Simulation summary

[DFT (r2SCAN)] Sr2Zn6Ga3 in P-62m, (10-10) surface, 6.7 Å film: computed energy band gap = 0.00 eV
[DFT (r2SCAN)] Y2C (yttrium hypocarbide) in P-3m1: N(E) within ~0.2 eV of EF = 0.861 states/eV per atom, mean carrier speed at the Fermi energy = 2.252 10⁵ m/s
[DFT-PBEsol] ordered CaLaAg4Si3.5Ge0.5 in Cm, middle pair: N(E) within ~0.4 eV of EF = 0.277 states/eV per atom, pair association energy (negative favors association) = 0.002 eV
[BLYP] Ni3Sn in I4/mmm (remark: doubtful: it includes the strain energy of another functional's geometry): E_form = 0.02 eV per atom [measured: Ni3Sn (P63/mmc): formation enthalpy -0.252 eV/atom (298 K)]
[DFT-PBEsol] Sc3RhNi2Sn3 in P-62m, (10-10) surface, 6.3 Å film: surface energy γ = 1.69 J m⁻²
[GW (G₀W₀@r2SCAN)] CN in Pnnm: computed widest DOS gap near the Fermi level EF = 5.765 eV, computed energy of the lowest unoccupied state relative to the highest occupied state = 5.765 eV
[WC] Y2CoAl in P4/mmm, (110) face, 9.6 Å film (remark: doubtful): work function = 2.97 eV
[hybrid DFT (HSE06)] rock-salt strontium polonide, (110) face, 11.9 Å film: ionization energy = 4.29 eV
[DFT (r2SCAN)] ordered Li2S0.5Se0.5 in P4/mmm, P dopant on a S site, 1 in 4: net spin magnetization integrated over the cell = 1 Bohr magnetons, maximum spin magnetic moment on a single atom = 0.325 Bohr magnetons
[hybrid DFT (HSE06)] Ta2RuN3 in P-62m, (10-10) face, 13.3 Å film: work function = 4.62 eV
[hybrid DFT (HSE06)] LuPt2Si2 in P4/nmm: N(E) within ~0.4 eV of EF = 0.380 states/eV per atom
[DFT-PBEsol] La2Fe3 in P-3m1, Ru substituting for Fe (6-fold site), 1 in 18: N(E) within ~0.4 eV of EF = 1.249 states/eV per atom, spin polarisation near the Fermi level = -0.47 %, net spin magnetization integrated over the cell = 22.23 Bohr magnetons, maximum spin magnetic moment on a single atom = 1.705 Bohr magnetons
[DFT (LDA)] Y2RhPd in Fm-3m, (110) face, 9.7 Å film: work function = 3.64 eV
[DFT (r2SCAN)] Nb4GaC2 in R-3m, neutral Nb-site vacancy (site 2 of 2), 28-atom cell: avg. 1NN radial relaxation around the defect (+ outward, − inward) = 0.043 Å, maximum displacement of a host atom from its unrelaxed position = 0.089 Å
[DFT (r2SCAN)] CsCl-type TiRu, Hf dopant on a Ru site, 1 in 16: substitution energy E_sub = 3.09 eV
[r2SCAN+rVV10] MgVCo2 in P4/mmm, (110) surface, 6.1 Å film (remark: doubtful: it includes the strain energy of another functional's geometry): surface energy γ = 2.36 J m⁻²
[PBEsol+D3(BJ)] RbHS in P21/m, (010) surface, 20.2 Å film: electron affinity χ = 1.59 eV
[rSCAN] InSe (indium(II) selenide), 2D sheet: computed energy band gap = 1.90 eV
[hybrid DFT (HSE06)] SrAg2SbAs in P4/nmm, (100) face, 11.5 Å film: N(E) within ~0.2 eV of EF = 0.383 states/eV per atom
[r2SCAN+SOC] Hf5Se4 in I4/m, Br dopant on a Se site, 1 in 12: N(E) within ~0.4 eV of EF = 0.440 states/eV per atom
[GW (G₀W₀@r2SCAN)] KGaCr2O8 in C2/m, neutral O-site vacancy (site 1 of 3), 36-atom cell: computed energy of the lowest unoccupied state relative to the highest occupied state = 2.293 eV
[DFT (LDA)] Mg2Rh5NiB2 in P4/mbm, neutral Mg antisite on the Ni site, 40-atom cell, from the pure elements (remark: doubtful: it includes the strain energy of another functional's geometry): E_f = -1.52 eV
[BEEF-vdW] RuPdGa2 in Fm-3m, (110) face, 6.4 Å film (remark: doubtful): N(E) within ~0.2 eV of EF = 0.571 states/eV per atom
[r2SCAN+SOC] YScCS in P63mc, (11-20) face, 8.9 Å film: computed energy band gap = 0.55 eV